Q: What does r2SCAN+rVV10 give for C18H17FN2O (P-1)?
A: The energy separation ΔE to the next valence band is 0.17 eV.